First-principles data

Within hybrid DFT (HSE06), AgCaClS [Pnma, orthorhombic] is found to have a calculated band gap of 2.87 eV.
Within DFT (r2SCAN), Co2HfSi [P63/mmc, hexagonal] is found to have a calculated band gap of 0.00 eV.
Within DFT (r2SCAN), NiPdTi6 [P4mm, tetragonal] is found to have a calculated band gap of 0.00 eV.
Pb2Se2SrTe [P-3m1, trigonal] was studied in DD-r2SCANH with spin-orbit coupling, where its calculated band gap equals 1.18 eV.
RbMgAs [P4/nmm] was studied in hybrid DFT (HSE06), where its calculated band gap equals 1.87 eV.
Al3F12Pd [P-1, triclinic] was studied in hybrid DFT (HSE06), where its calculated band gap equals 2.92 eV.
Within hybrid DFT (HSE06), Ca2NaO10Ta3 [P21, monoclinic] is found to have a calculated band gap of 4.31 eV.
Within DFT (r2SCAN), GaRh3Sb [P3m1, trigonal] is found to have a calculated band gap of 0.00 eV.
MgNi2F6 [P-31m] was studied in r2SCAN+U+rVV10, where its calculated band gap equals 5.30 eV.
ZnGeF6 [R-3] was studied in hybrid DFT (HSE06), where its calculated band gap equals 7.31 eV.
Within DD-r2SCANH with spin-orbit coupling, AsBe2P3Sn2 [C2, monoclinic] is found to have a calculated band gap of 1.49 eV.
As3CsIn4S2 [P-4m2, tetragonal] was studied in G0W0 with spin-orbit coupling, where its calculated band gap equals 1.13 eV.